Computed values

P incorporated in place of trivalent Si (bonded to three C) near the interface between SiO2 and basal-plane 4H-SiC, 0.8 Å deep in 4H-SiC, interface 1, Si-face (0001) 4H-SiC/SiO2 by HISS (remark: one site in one model; the same calculation in HSE06 missed its lab check) → Fermi level above the 4H-SiC VBM at which charge states +2 and +1 have equal formation energy 0.06 eV, Fermi level above the 4H-SiC VBM at which charge states +1 and 0 have equal formation energy 1.17 eV
hexagonal wurtzite AlN containing scandium on 50% of cation sites, arranged as whole columns along [0001], Al24Sc24N48 supercell, zero stress, monodomain by DFT-LDA → piezoelectric modulus e31 -1.10 C/m2, piezoelectric modulus e15 -0.09 C/m2, effective thin-film piezoelectric coefficient e31,f -7.38 C/m2
the aqueous cleavage of the Si-Ge bond of Si(GeH3)(OH)2-GeH3 (a cluster model of SiGe) by water, 3 further explicit waters, in pure water, associative path by ωB97M-V/C-PCM//B3LYP-D4 (remark: this method missed its lab check; the change with temperature is unreliable; ωB97M-V's barriers for Ge and SiGe are far above those from measured etch rates) → log10 of the reaction rate per bond in 1/s from the Eyring equation for pure water at 80 °C -0.7, log10 of the reaction rate per bond in 1/s from the Eyring equation for pure water at 160 °C 0.1
oxidative attack of H2O2 together with HF on the Si–Si bond of the silicon model cluster Si(SiH3)F2-SiH3 in water, microsolvated by 3 additional waters, 1 M etchant with its components preassociated, oxidation via a stepwise route by ωB97M-V/SMD//B3LYP-D4 (remark: this method missed its lab check) → Gibbs free energy barrier at 25 °C (largest rise from the reactants or any preceding minimum) 69.0 kJ mol⁻¹, decadic logarithm of the Eyring–Polanyi rate per bond in s⁻¹ at 25 °C with the pre-formed etchant complex at 1 mol dm⁻³ 0.7
Cu_i in a-SiCN:H ([H] = 21 at.%), q = 0, ensemble mean over amorphous models, lowest-energy site in each by r²SCAN+rVV10 on r²SCAN geometries (remark: not checked against measurements; the glass is a bond-switching model; charge or spin leaves the guest in some cells; the guest binds to a flaw of the glass in some cells; the glass settled further in some cells) → dissolution energy relative to bulk Cu 0.69 eV, solution energy relative to a free Cu atom -3.45 eV
H-transfer step from adsorbed CH2C(O)O to the Ir(211) surface, CH2C(O)O* → CHC(O)O* + H* by r²SCAN+rVV10//rev-vdW-DF2 (remark: the same calculation in rev-vdW-DF2 missed its lab check) → activation barrier relative to the adsorbed reactant 0.74 eV
the gas-phase dissociation GaCl2(OH) → GaCl2 + OH by ωB97M-V//ωB97X-D3(BJ) (remark: not checked against measurements) → ΔE_diss(0 K) 4.19 eV
AlN (P63mc), ordered alloy with C on 1 of 8 Al sites, wurtzite structure, neutral Al7CN8 cell of symmetry P3m1, in shear on (10-10) along [-12-10], other stresses relaxed by RPBE (remark: not checked against measurements; earlier instabilities weren't tested) → ideal shear strength (first maximum of the true stress) 16.5 GPa, engineering shear strain γ_m corresponding to the stress maximum 21 %, Δτ_ideal/τ_ideal(pure host) -8.4 %